{"formula": "Hf2MoSn3Ta6(101) surface", "sg": "Cccm", "xc": "r²SCAN", "surface energy [J/m2]": 1.85}
{"formula": "Li3N3Sr(10-1) surface", "sg": "P1", "xc": "r²SCAN", "remark": "may be polar", "surface energy [J/m2]": 0.73}
{"formula": "WMoSe2S2", "sg": "P-6m2", "case": "(10-12) surface", "xc": "r2SCAN+rVV10", "remark": "may be polar", "surface energy [J/m2]": 1.30}
{"formula": "orthorhombic S2Si(210) surface", "xc": "r2SCAN+rVV10", "surface energy [J/m2]": 0.12}